Computed values

Crystal, Space group, Case, Theory, Remark, Result
baddeleyite (O2Zr), -, "fluorine substitutional on oxygen next to a nitrogen substitutional on oxygen, charge -1, spin 1/2, on the O site with 4 Zr at a mean 2.21 Å and the O site with 3 Zr at a mean 2.09 Å, about C1 symmetry, nucleus: Zr with 7 O at 2.05 to 2.30 Å, 3.3 Å from the atom with the most spin", PBEsol on HSE06 geometries, -, net spin on the atom (in its Voronoi cell) 0.070 electrons
HfO2, Pca21, "carbon substitutional on oxygen next to a scandium substitutional on hafnium, charge 0, spin 1/2, on the O site with 3 Hf at a mean 2.10 Å, about C1 symmetry, nucleus: Hf with 6 O at 2.08 to 2.31 Å and 1 C at 2.35 Å, 2.35 Å from the atom with the most spin", r2SCAN on HSE06 geometries, this charge is never the stable one; the electron may be partly the host's own, net spin on the atom (in its Voronoi cell) 0.060 electrons
alpha-Al2O3, -, "lanthanum substitutional on aluminum next to an oxygen self-interstitial, charge -1, spin 1/2, about C1 symmetry, nucleus: La with 10 O at 2.16 to 2.97 Å, part of the defect, 2.44 Å from the atom with the most spin", DD-PBE0 on HSE06 geometries, this charge is never the stable one, net spin on the atom (in its Voronoi cell) 0.003 electrons
4H-CSi, P63mc, "interstitial gold atom, 4H polytype, charge +2, spin 1/2, about Cs symmetry, nucleus: C with 3 Si at 1.82 to 1.83 Å and 1 Au at 2.04 Å, 3.63 Å from the atom with the most spin", r2SCAN on HSE06 geometries, -, net spin on the atom (in its Voronoi cell) 0.094 electrons
quartz (O2Si), P3221, "gallium substitutional on silicon next to a phosphorus substitutional on silicon, charge +1, spin 1/2, about C1 symmetry, nucleus: Si with 4 O at 1.59 to 1.69 Å, 1.69 Å from the atom with the most spin", HSE06, "HSE06, which gave the structure, may spread the hole too far", net spin on the atom (in its Voronoi cell) -0.013 electrons; net s spin on the atom (in its PAW sphere) -0.004 electrons; net p spin on the atom (in its PAW sphere) -0.010 electrons; net d spin on the atom (in its PAW sphere) -0.004 electrons
zircon-type HfO4Si, -, "manganese substitutional on hafnium, charge -1, spin 2, about C2v symmetry, nucleus: Si with 4 O at 1.61 to 1.63 Å, 2.85 Å from the atom with the most spin", HSE06, -, net spin on the atom (in its Voronoi cell) 0.000 electrons; net p spin on the atom (in its PAW sphere) 0.001 electrons; net d spin on the atom (in its PAW sphere) -0.001 electrons
diamond-cubic Ge, Fd-3m, "substitutional cadmium, at the measured lattice, charge 0, spin 1, about C3v symmetry, nucleus: Cd with 4 Ge at 2.51 to 2.57 Å, part of the defect, 2.57 Å from the atom with the most spin", DD-PBE0 on HSE06 geometries, probably depends on the cell's size; sensitive to the k-mesh, net spin on the atom (in its Voronoi cell) 0.130 electrons
ordered Hf0.5Zr0.5O2, Pc, "lanthanum substitutional on zirconium next to a tungsten substitutional on hafnium, polar orthorhombic phase, Hf and Zr in alternate (001) planes, charge -1, spin 1, about C1 symmetry, nucleus: Hf with 7 O at 2.05 to 2.24 Å, 3.5 Å from the atom with the most spin", r2SCAN on HSE06 geometries, -, net spin on the atom (in its Voronoi cell) 0.004 electrons